DFT results

compound & symmetry & system & method & remark & result & measured \\
\hline
InBN2 & P3m1 & - & MS2 & - & electron effective mass m* 0.17 m₀ & - \\
tetragonal tungstic oxide & #129 & - & HSE06@PBE & - & theoretical Eg (direct) 2.211 eV & WO3 (P21/c): smallest direct gap = 3.5 eV (direct optical gap, photoelectrochemical) \\
cubic Ca2KRbF6 & #225 & uniaxial strain ε = +2% along [001] & r2SCAN+D4 & - & electron effective mass m* 0.54 m₀ & - \\
monoclinic Al6AsP2Sb3 & #8 & uniaxial strain ε = +0.8% along [001] & optB88-vdW & doubtful: it includes the strain energy of another functional's geometry & strain energy per atom 0.501 meV atom⁻¹ & - \\
Pb2HfNbO6 & P4/mmm & - & PBE & - & D_calc 9.286 g cm⁻³; mean nearest-neighbor separation 2.219 Å; cell parameter a 4.116 Å; unit-cell edge length c 8.251 Å; mean Nb-site bond distance (CN = 6) 2.048 Å & - \\
CdI2-type tin(IV) selenide & - & - & PBE+D3(BJ) & - & theoretical Eg (direct) 0.801 eV & smallest direct gap = 1.62 eV (CdI2 type, single crystal, 300 K, forbidden direct transitions, optical absorption edge) \\
hcp Re & P63/mmc & at 10 GPa & r2SCAN & - & density of states within about 0.2 eV of the Fermi energy 0.780 states/eV per atom; average vF 5.901 10⁵ m/s; m.p. 3317 K & Re (hcp, P63/mmc) at ambient pressure: melting point = 3450 K \\
HfZrCN & P4/mmm & at 4.5 GPa & PBEsol & - & ΔV/V -1.651 % & - \\
trigonal Al3P2As & #156 & - & PBEsol & without LO-TO splitting & highest phonon wavenumber at q = 0 (without LO–TO splitting) 434 1/cm & - \\
rhombohedral GaPb & #166 & - & PBE & - & D_calc 8.679 g cm⁻³; mean nearest-neighbor separation 3.246 Å; cell parameter a 3.457 Å; unit-cell edge length c 15.36 Å; d_min(Pb–any atom) 3.246 Å & - \\
WMo3Ru12 & Pmm2 & -3% uniaxial strain along [001], other dimensions held & PBEsol & doubtful & strain energy per atom 23.64 meV atom⁻¹ & - \\
tetragonal Ga2InAs3 & #119 & +1.2% (001) biaxial strain & PBE+D3(BJ) & - & min. optical phonon freq. at Γ (imag. as negative) 54.48 1/cm & - \\
trigonal ordered Sn0.5Ge0.5O2 & #150 & - & rigid-ion Morse (force field) & - & volume 23.1 Å3/atom & - \\
L12 Pt3Pd & - & - & PBEsol & - & bulk modulus 269 GPa & - \\
cubic HfSr2GeO6 & #225 & - & LDA & - & volume 12.0 Å3/atom & - \\
trigonal ordered CdS0.5Se0.5 & #156 & +1.5% axial strain along [0001] at fixed cross-section & MS2 & - & theoretical Eg (direct) 0.941 eV & - \\